Simulation summary

crystal, system, method, remark, result
amorphous InGaZnO_x (In/Ga/Zn molar ratio 5/1/3), "O atom (bonded to 2 In and 2 Zn; 3.46 Å from the defect) at an O vacancy (charge 0; the missing O was bonded to 2 In and 2 Zn; nearest metals Zn at 1.6 Å, Zn at 1.7 Å, In at 2.0 Å, In at 2.3 Å and Ga at 3.3 Å)", DFT-r2SCAN, such values missed their lab check; a learned potential made the glass; the structure isn't a minimum in HSE06, electric quadrupole coupling constant C_Q of the O-17 nucleus 2.54 MHz; quadrupole asymmetry parameter η 0.18
amorphous Ga2O3, "O atom (bonded to 3 Ga; 3.71 Å from the defect) at interstitial H (charge -1; as a hydroxyl; nearest metals Ga at 2.5 Å, Ga at 2.5 Å, Ga at 2.7 Å, Ga at 3.2 Å and Ga at 3.2 Å)", HSE06 on r2SCAN geometries, such values missed their lab check; a learned potential made the glass; metals trap two of the electrons, electric quadrupole coupling constant C_Q of the O-17 nucleus 5.94 MHz
amorphous InGaZnO_x (In/Ga/Zn molar ratio 3/2/1), "O atom (bonded to 2 In and 1 Ga at 1.86 to 2.12 Å), sample 7, generated by quenching, no defect introduced", r2SCAN with semicore states, such values missed their lab check; a learned potential made the glass, electric quadrupole coupling constant C_Q of the O-17 nucleus 5.89 MHz
amorphous InGaZnO_x (In/Ga/Zn molar ratio 1/4/1), "O atom (bonded to 1 In and 3 Ga at 1.93 to 2.19 Å), sample 5, generated by quenching, no defect introduced", r2SCAN with semicore states, such values missed their lab check; a learned potential made the glass, electric quadrupole coupling constant C_Q of the O-17 nucleus 1.53 MHz
amorphous In-Zn oxide (In:Zn = 1:5), "O atom (bonded to 1 In and 3 Zn; 3.42 Å from the defect) at an O vacancy (charge +2; the missing O was bonded to 4 Zn; nearest metals Zn at 1.9 Å, Zn at 2.0 Å, Zn at 2.1 Å, Zn at 2.9 Å and Zn at 3.3 Å)", HSE06 on r2SCAN geometries, such values missed their lab check; a learned potential made the glass, electric quadrupole coupling constant C_Q of the O-17 nucleus 2.69 MHz
amorphous InZnO_x (In/Zn = 1/3), "O atom (bonded to 1 In and 3 Zn; 3.43 Å from the defect) at an O vacancy holding one H (charge +1; as H on metal; the missing O was bonded to 1 In and 3 Zn; nearest metals Zn at 1.8 Å, Zn at 2.0 Å, In at 2.4 Å, Zn at 2.5 Å and Zn at 3.0 Å)", DFT-r2SCAN, such values missed their lab check; a learned potential made the glass, electric quadrupole coupling constant C_Q of the O-17 nucleus 3.33 MHz; quadrupole asymmetry parameter η 0.87
amorphous InGaO_x (In/Ga = 1/2), "O atom (bonded to 3 Ga; 3.67 Å from the defect) at an O vacancy holding one H (charge +1; as H on metal; the missing O was bonded to 1 In and 3 Ga; nearest metals Ga at 1.9 Å, Ga at 1.9 Å, Ga at 2.2 Å, In at 2.3 Å and Ga at 3.4 Å)", DFT-r2SCAN, such values missed their lab check; a learned potential made the glass, electric quadrupole coupling constant C_Q of the O-17 nucleus 4.44 MHz; quadrupole asymmetry parameter η 0.57
amorphous Ga-Zn oxide (Ga:Zn = 1:2), "O atom (bonded to 4 Zn; 3.18 Å from the defect) at interstitial H (charge -1; as H on metal; nearest metals Ga at 1.7 Å, Zn at 1.7 Å, Ga at 2.6 Å, Zn at 2.9 Å and Zn at 3.3 Å)", HSE06 on r2SCAN geometries, such values missed their lab check; a learned potential made the glass; usually not the lowest form at this charge, electric quadrupole coupling constant C_Q of the O-17 nucleus -1.40 MHz
amorphous Ga-Zn oxide (Ga:Zn = 2:1), "O atom (bonded to 1 Ga and 2 Zn; 2.46 Å from the defect) at an O vacancy holding two H (charge +2; as one H on metal and a hydroxyl; the missing O was bonded to 2 Ga and 1 Zn; nearest metals Ga at 1.8 Å, Ga at 1.9 Å, Zn at 3.2 Å, Ga at 3.4 Å and Ga at 3.5 Å)", HSE06 on r2SCAN geometries, such values missed their lab check; a learned potential made the glass, electric quadrupole coupling constant C_Q of the O-17 nucleus 4.85 MHz
amorphous Ga-Zn oxide (Ga:Zn = 1:5), "O atom (bonded to 1 Ga and 2 Zn; 2.17 Å from the defect) at interstitial H (charge -1; as a hydroxyl; nearest metals Ga at 2.3 Å, Zn at 2.6 Å, Zn at 2.7 Å, Ga at 2.7 Å and Ga at 3.4 Å)", DFT-r2SCAN, "such values missed their lab check; a learned potential made the glass; metals trap two of the electrons, and in HSE06 such forms are almost never as stable as charge +1", electric quadrupole coupling constant C_Q of the O-17 nucleus 4.70 MHz; quadrupole asymmetry parameter η 0.64
amorphous In-Ga oxide (In:Ga = 1:1), "O atom (bonded to 2 In and 1 Ga; 3.50 Å from the defect) at interstitial H (charge -1; as a hydroxyl; nearest metals Ga at 2.3 Å, In at 2.6 Å, In at 2.7 Å, Ga at 2.7 Å and Ga at 2.7 Å)", HSE06 on r2SCAN geometries, "such values missed their lab check; a learned potential made the glass; metals trap two of the electrons, and in HSE06 such forms are almost never as stable as charge +1; includes a lasting rearrangement of the glass", electric quadrupole coupling constant C_Q of the O-17 nucleus 5.15 MHz
amorphous GaZnO_x (Ga/Zn = 1/1), "O atom (bonded to 1 Ga and 2 Zn; 3.11 Å from the defect) at an O vacancy with one H 4.0 Å away (charge -1; as H on metal; the missing O was bonded to 2 Ga and 2 Zn; the metals nearest to the vacant site are Ga at 1.3 Å, Zn at 1.8 Å, Zn at 2.1 Å, Zn at 3.2 Å and Zn at 3.4 Å)", DFT-r2SCAN, such values missed their lab check; a learned potential made the glass; metals trap two of the electrons, electric quadrupole coupling constant C_Q of the O-17 nucleus 4.64 MHz; quadrupole asymmetry parameter η 0.84
amorphous InGaZnO_x (In/Ga/Zn molar ratio 2/1/3), "O atom (bonded to 2 In and 2 Zn; 3.32 Å from the defect) at an O vacancy holding one H (charge -1; as H on metal; the missing O was bonded to 2 In and 2 Zn; nearest metals Zn at 1.5 Å, In at 1.7 Å, Zn at 2.1 Å, In at 2.5 Å and In at 3.5 Å)", HSE06 on r2SCAN geometries, "such values missed their lab check; a learned potential made the glass; it may ionize in a larger cell; metals trap two of the electrons, and in HSE06 such forms are almost never as stable as charge +1; the sign means little, as η is near 1", electric quadrupole coupling constant C_Q of the O-17 nucleus -1.98 MHz
amorphous InGaZnO_x (In/Ga/Zn molar ratio 2/3/1), "O atom (bonded to 1 In, 2 Ga and 1 Zn at 1.88 to 2.22 Å), sample 3, generated by quenching, no defect introduced", r2SCAN with semicore states, such values missed their lab check; a learned potential made the glass, electric quadrupole coupling constant C_Q of the O-17 nucleus -2.14 MHz
amorphous In-Ga oxide (In:Ga = 1:5), "O atom (bonded to 1 In and 2 Ga; 2.26 Å from the defect) at an O vacancy (charge 0; the missing O was bonded to 3 Ga; nearest metals Ga at 1.4 Å, Ga at 1.8 Å, Ga at 2.2 Å, Ga at 3.4 Å and Ga at 3.4 Å)", LAK on r2SCAN geometries, such values missed their lab check; a learned potential made the glass, electric quadrupole coupling constant C_Q of the O-17 nucleus 5.56 MHz
amorphous InGaO_x (In/Ga = 2/1), "O atom (bonded to 2 In and 1 Ga; 3.08 Å from the defect) at an O vacancy (charge 0; the missing O was bonded to 1 In and 2 Ga; nearest metals In at 1.5 Å, Ga at 1.9 Å, In at 3.2 Å, Ga at 3.2 Å and Ga at 3.4 Å)", HSE06 on r2SCAN geometries, such values missed their lab check; a learned potential made the glass; includes a lasting rearrangement of the glass, electric quadrupole coupling constant C_Q of the O-17 nucleus 4.80 MHz
amorphous InZnO_x (In/Zn = 2/1), "O atom (bonded to 2 In and 1 Zn; 3.10 Å from the defect) at interstitial H (charge +1; as a hydroxyl; nearest metals In at 2.6 Å, In at 2.7 Å, In at 3.0 Å, In at 3.1 Å and In at 3.1 Å)", DFT-r2SCAN, such values missed their lab check; a learned potential made the glass; includes a lasting rearrangement of the glass, electric quadrupole coupling constant C_Q of the O-17 nucleus 2.67 MHz; quadrupole asymmetry parameter η 0.89
amorphous InGaZnO_x (In/Ga/Zn molar ratio 3/1/2), "O atom (bonded to 3 In and 1 Zn; 2.47 Å from the defect) at an O vacancy with one H 3.6 Å away (charge -1; as H on metal; the missing O was bonded to 3 In and 1 Ga; the metals nearest to the vacant site are Zn at 1.5 Å, Ga at 1.6 Å, In at 2.5 Å, Zn at 2.8 Å and Zn at 3.5 Å)", DFT-r2SCAN, "such values missed their lab check; a learned potential made the glass; it may ionize in a larger cell; metals trap two of the electrons, and in HSE06 such forms are almost never as stable as charge +1", electric quadrupole coupling constant C_Q of the O-17 nucleus 2.02 MHz; quadrupole asymmetry parameter η 0.54
amorphous InZnO_x (In/Zn = 1/2), "O atom (bonded to 1 In and 3 Zn; 3.30 Å from the defect) at interstitial H (charge -1; as H on metal; nearest metals Zn at 1.6 Å, In at 1.9 Å, Zn at 2.1 Å, Zn at 2.6 Å and Zn at 3.2 Å)", LAK on r2SCAN geometries, such values missed their lab check; a learned potential made the glass; usually not the lowest form at this charge, electric quadrupole coupling constant C_Q of the O-17 nucleus -2.36 MHz
amorphous InGaZnO4 (cooled at 270 K/ps), "O atom (bonded to 1 In, 1 Ga and 1 Zn; to 2 In and 1 Ga without the defect; 2.22 Å from the defect) at an O vacancy with one H 4.6 Å away (charge +1; as H on metal; the missing O was bonded to 1 In and 3 Zn; the metals nearest to the vacant site are Zn at 1.9 Å, Zn at 2.3 Å, In at 2.6 Å, Zn at 2.9 Å and Ga at 3.2 Å)", LAK on r2SCAN geometries, such values missed their lab check; a learned potential made the glass; includes a lasting rearrangement of the glass, electric quadrupole coupling constant C_Q of the O-17 nucleus 3.60 MHz
amorphous InGaZnO_x (In/Ga/Zn molar ratio 3/1/1), "O atom (bonded to 3 In and 1 Ga at 1.83 to 2.29 Å), sample 8, generated by quenching, no defect introduced", r2SCAN with semicore states, such values missed their lab check; a learned potential made the glass, electric quadrupole coupling constant C_Q of the O-17 nucleus 2.27 MHz
amorphous InGaO_x (In/Ga = 3/1), "O atom (bonded to 2 In and 2 Ga at 1.93 to 2.24 Å), sample 7, generated by quenching, no defect introduced", LAK on r2SCAN geometries, such values missed their lab check; a learned potential made the glass, electric quadrupole coupling constant C_Q of the O-17 nucleus 1.85 MHz
amorphous InZnO_x (In/Zn = 1/1), "O atom (bonded to 3 In and 1 Zn; 2.93 Å from the defect) at interstitial H (charge -1; as H on metal; nearest metals Zn at 1.6 Å, In at 1.9 Å, Zn at 2.2 Å, In at 3.2 Å and In at 3.2 Å)", DFT-r2SCAN, such values missed their lab check; a learned potential made the glass; usually not the lowest form at this charge, electric quadrupole coupling constant C_Q of the O-17 nucleus 2.41 MHz; quadrupole asymmetry parameter η 0.69
amorphous In-Zn oxide (In:Zn = 5:1), "O atom (bonded to 4 In; 3.78 Å from the defect) at interstitial H (charge -1; as a hydroxyl; nearest metals In at 2.4 Å, In at 2.7 Å, In at 2.8 Å, In at 2.8 Å and Zn at 3.2 Å)", LAK on r2SCAN geometries, "such values missed their lab check; a learned potential made the glass; it may ionize in a larger cell; metals trap two of the electrons, and in HSE06 such forms are almost never as stable as charge +1; includes a lasting rearrangement of the glass", electric quadrupole coupling constant C_Q of the O-17 nucleus 1.91 MHz